Calculated properties

We ran r2SCAN+rVV10 on interstitial H near the interface of amorphous Al2O3 on monolayer MoS2 (0.4 Å into the monolayer MoS2 from interface 1, bonded to 1 O at charge +1, bonded to 1 S at charge -1) (remark: one site in one model; a metastable level in HSE06; includes a wider rearrangement of the stack; the same calculation in HSE06 missed its lab check) and found that its energy separation from the monolayer MoS2 VBM up to the (0/-1) transition level is 1.57 eV.

When V_S+H near the h-BN/1L-MoS2 interface (defect depth 1.5 Å from interface 1, host monolayer MoS2) is calculated with r2SCAN+rVV10 (remark: one site in one model; one charge is only metastable; includes a wider rearrangement of the stack; the same calculation in HSE06 missed its lab check), the energy separation from the monolayer MoS2 VBM up to the (-1/-2) transition level is 2.31 eV.

When V_S + N near the interface of amorphous SiO2 on single-layer MoS2 (defect depth 1.5 Å from interface 1, host monolayer MoS2) is calculated with HSE06+D3(BJ) (remark: one site in one model; this method missed its lab check), the energy separation from the monolayer MoS2 VBM up to the (+1/0) transition level is 0.09 eV and the energy separation from the monolayer MoS2 VBM up to the (0/-1) transition level is 0.81 eV.